| Compound | System | Functional | Remark | ΔG° at 25 °C [kJ mol⁻¹] |
|---|---|---|---|---|
| the aqueous conversion of [MoO2(C7H4O3)(OH)(H2O)]⁻ (distorted octahedral, singlet, ligand bound by 1 carboxyl O and 1 phenolic O) to [MoO3(C7H5O3)]⁻ (tetrahedral, singlet, ligand bound by 1 carboxyl O, protonated at phenolic O) | balanced by liquid water; ligand, in any protonation state: salicylate | r²SCAN-D4/SMD//B3LYP-D4 with no outer waters | not checked against measurements | -1.1 |
| aqueous conversion of [Ce(C7H4O3)(H2O)6]⁺ (square antiprismatic, doublet, ligand bound by 1 carboxyl O and 1 phenolic O) to [Ce(C7H4O3)(H2O)7]⁺ (tricapped trigonal prismatic, doublet, ligand bound by 1 carboxyl O and 1 phenolic O) | balanced by liquid water; ligand, in any protonation state: salicylate | ωB97M-V/SMD//B3LYP-D4 with 12 explicit outer waters and a learned potential's vibrations | not checked against measurements; unsure by about 10 kJ/mol | 21.0 |
| aqueous conversion of [Sr(C3H2O4)(OH)(H2O)5]⁻ (roughly dodecahedral, singlet, ligand bound by 2 carboxyl O) to [Sr(C3H2O4)(OH)(H2O)4]⁻ (capped trigonal prismatic, singlet, ligand bound by 2 carboxyl O) | balanced by liquid water; ligand, in any protonation state: malonate | ωB97M-V/SMD//B3LYP-D4 with no outer waters | not checked against measurements | -9.7 |
| the aqueous conversion of C4H5O5⁻ (singlet, protonated at alcohol O and carboxyl O) to C4H5O5⁻ (singlet, closed by a hydrogen bond from an acidic OH to another of its oxygens, protonated at alcohol O and carboxyl O) | ligand, in any protonation state: L-malate | r²SCAN-D4/SMD//B3LYP-D4 with no outer waters | not checked against measurements | -19.8 |
| aqueous conversion of [Hf(C6H6NO6)(OH)(H2O)3] (dodecahedral, singlet, ligand bound by 1 amine N and 3 carboxyl O) to [Hf(C6H6NO6)(OH)(H2O)] (octahedral, singlet, ligand bound by 1 amine N and 3 carboxyl O) | balanced by liquid water; ligand, in any protonation state: nitrilotriacetate | ωB97M-V/SMD//B3LYP-D4 with no outer waters | not checked against measurements | 20.7 |
| aqueous conversion of [Zr(C9H6NO)(OH)(H2O)4]²⁺ (distorted pentagonal bipyramidal, singlet, ligand bound by 1 phenolic O and 1 ring N) to [Zr(C9H7NO)(OH)2(H2O)3]²⁺ (octahedral, singlet, ligand bound by 1 phenolic O, protonated at ring N) | balanced by liquid water; ligand, in any protonation state: 8-hydroxyquinolinate | r²SCAN-D4/SMD//B3LYP-D4 with no outer waters | not checked against measurements | -5.4 |
| the aqueous conversion of [Sn(H2PO4)2(OH)2(H2O)2] (octahedral, singlet, ligand bound by 2 phosphoryl O, protonated at phosphoryl O ×4) to [Sn(H2PO4)(H3PO4)(OH)3(H2O)] (octahedral, singlet, ligand bound by 2 phosphoryl O, protonated at phosphoryl O ×5) | balanced by liquid water; ligand, in any protonation state: phosphate | PBE0-D3(BJ)/SMD//B3LYP-D4 with no outer waters | not checked against measurements | 4.1 |
| aqueous conversion of [Cr(C2H6NO)(H2O)4]²⁺ (octahedral, quartet, ligand bound by 1 alcohol O and 1 amine N) to [Cr(C2H7NO)(OH)(H2O)4]²⁺ (octahedral, quartet, ligand bound by 1 alcohol O, protonated at amine N) | balanced by liquid water; ligand, in any protonation state: ethanolamine | ωB97M-V/SMD//B3LYP-D4 with no outer waters | not checked against measurements | 12.8 |
| aqueous conversion of [La(C3H2O4)(OH)(H2O)6] (distorted dodecahedral, singlet, ligand bound by 1 carboxyl O) to [La(C3H2O4)(OH)(H2O)3] (octahedral, singlet, ligand bound by 2 carboxyl O) | balanced by liquid water; ligand, in any protonation state: malonate | LC-ωPBE-D3(BJ)/SMD//B3LYP-D4 with no outer waters | not checked against measurements | -15.0 |